r²SCAN predicts that the Co₂MoSi₃ (112̄0) surface (R3m) (5.7 Å thick layer) (remark: doubtful: it includes the strain energy of another functional's geometry) has an E_surf of 2.33 J/m².

r²SCAN gives the Ni₂Cu₃Al₃ (101̄0) surface (P6̄2m) (5.6 Å thick layer) an E_surf of 2.01 J/m².

r2SCAN+D3(BJ) gives the ordered MgSe₀.₈Te₀.₂ (1 0 0) surface (I4̄m2) (8.6 Å thick layer) (remark: doubtful: it includes the strain energy of another functional's geometry) an E_surf of 0.59 J/m².

r²SCAN gives the (10-10) surface of KBiTe2 (R-3m) (5.2 Å film) an E_surf of 0.49 J/m².

r²SCAN gives the AgAl (0001) surface (P6₃/m) (9.4 Å thick layer) an E_surf of 0.79 J/m².

HSE predicts that the V₅Cu (0 1 0) surface (Cmmm) (12.0 Å thick layer) (remark: doubtful: it includes the strain energy of another functional's geometry) has an E_surf of 3.25 J/m².

HSE gives the (110) surface of Sc5Zn4Al (P4/mmm) (9.3 Å film) (remark: doubtful: it includes the strain energy of another functional's geometry) an E_surf of 1.49 J/m².

r²SCAN gives the (100) surface of CaPd2InGa (P4/nmm) (8.7 Å film) an E_surf of 0.96 J/m².

OFR2 gives the Sc₂GeTe₄ (0 0 1) surface (P1̄) (19.2 Å thick layer) (remark: doubtful: it includes the strain energy of another functional's geometry) an E_surf of 0.89 J/m².

MS-B86bl predicts that the VGa₂Al₈ (0 0 1) surface (P1̄) (20.8 Å thick layer) (remark: doubtful: it includes the strain energy of another functional's geometry) has an E_surf of 1.04 J/m².

r²SCAN gives the ordered Ge₀.₅Si₂.₅C (112̄0) surface (P3m1) (5.0 Å thick layer) an E_surf of 0.97 J/m².

rev-vdW-DF2 gives the (0001) surface of SnTe2 (P-3m1) (11.3 Å film) an E_surf of 0.27 J/m².

optB86b-vdW gives the Hf₂GaN (112̄0) surface (R3̄m) (9.5 Å thick layer) (remark: doubtful: it includes the strain energy of another functional's geometry) an E_surf of 2.19 J/m².

r²SCAN predicts that the (100) surface of Rh4CoNi4 (I4/mmm) (7.6 Å film) (remark: doubtful: it includes the strain energy of another functional's geometry) has an E_surf of 2.36 J/m².

PET-OMAD-S (machine-learned potential) predicts that the CaRu₄Sn₆ (0 0 1) surface (I4̄2m) (9.8 Å thick layer) has an E_surf of 1.49 J/m².

HSE gives the LiAgSO₄ (1 0 0) surface (I4̄) (5.1 Å thick layer) an E_surf of 0.28 J/m².

r²SCAN predicts that the Rb₂SnZn₂Te₄ (0 1 0) surface (C2/m) (4.4 Å thick layer) has an E_surf of 0.22 J/m².

r2SCAN+D3(BJ)-ATM predicts that the Ag₄Sn₂Se₅ (101̄1) surface (R3̄m) (7.2 Å thick layer) has an E_surf of 0.23 J/m².

r²SCAN gives the (100) surface of Y2ScAu (Imm2) (5.4 Å film) an E_surf of 1.29 J/m².

GGA-PBEsol gives the Hf₂N (0 0 1) surface (Pnnm) (4.8 Å thick layer) an E_surf of 2.55 J/m².

HSE03 gives the CsK₂AsO₄ (1 0 0) surface (I4̄2m) (9.6 Å thick layer) (remark: doubtful: it includes the strain energy of another functional's geometry) an E_surf of 0.35 J/m².

r2SCAN+D3(BJ)-ATM gives the La₃CuO₆ (1 1 0) surface (P2/m) (6.3 Å thick layer) an E_surf of 0.92 J/m².

MACE-MPA-0 (machine-learned potential) gives the ordered Hf₀.₂Ti₀.₈N (1 1 0) surface (I4/mmm) (8.6 Å thick layer) an E_surf of 1.26 J/m².

PET-OMat-S (machine-learned potential) predicts that the (100) surface of In2Ga2S5Se (C2) (18.6 Å film) (remark: doubtful: the cells may differ in a second way, such as a distortion that only some of them made, so their differences needn't come from the stated change) has an E_surf of -0.22 J/m².

LDA gives the Y₃ZnGa₂ (101̄0) surface (P3̄m1) (4.3 Å thick layer) (remark: doubtful: it includes the strain energy of another functional's geometry) an E_surf of 1.34 J/m².

LDA predicts that the NiCu (0 0 1) surface (C2/m) (11.5 Å thick layer) (remark: doubtful: it includes the strain energy of another functional's geometry) has an E_surf of 2.99 J/m².

r²SCAN predicts that the ordered In₀.₄Al₀.₆As (0 1 0) surface (Cm) (8.3 Å thick layer) has an E_surf of 0.70 J/m².

LDA predicts that the (110) surface of Ta4WMo (P4/mmm) (9.1 Å film) (remark: doubtful: it includes the strain energy of another functional's geometry) has an E_surf of 2.90 J/m².

PET-OMat-S (machine-learned potential) gives the (311) surface of TaW (Fd-3m) (5.8 Å film) an E_surf of 3.23 J/m².

BEEF-vdW gives the MgCuP (101̄0) surface (P6̄2m) (10.9 Å thick layer) (remark: doubtful: it includes the strain energy of another functional's geometry) an E_surf of 1.05 J/m².

r²SCAN predicts that the Ir₃Pt (1 1 0) surface (P4/mmm) (9.6 Å thick layer) has an E_surf of 2.85 J/m².

SevenNet-l3i5 (machine-learned potential) gives the LuScO₃ (0 0 1) surface (Pnma) (10.6 Å thick layer) an E_surf of 1.36 J/m².